DFT results

gaseous AlBr3⁺, doublet, cation of: aluminium tribromide
functional: ωB97X-D3(BJ)
Hirshfeld charge on the Al atom: 0.60 e
least positive Hirshfeld charge on one Br atom: 0.02 e
most positive Hirshfeld charge on one Br atom: 0.19 e
Hirshfeld spin population on the Al atom: 0.01
lowest Hirshfeld spin population on one Br atom: 0.00
highest Hirshfeld spin population on one Br atom: 0.50

gaseous AlF(OH)2⁻, doublet, anion of: fluorodihydroxoaluminium
functional: ωB97X-D3(BJ)
Hirshfeld charge on the Al atom: 0.13 e
Hirshfeld charge on the F atom: -0.39 e
least positive Hirshfeld charge on one hydroxo ligand: -0.38 e
most positive Hirshfeld charge on one hydroxo ligand: -0.36 e
Hirshfeld spin population on the Al atom: 0.80
Hirshfeld spin population on the F atom: 0.04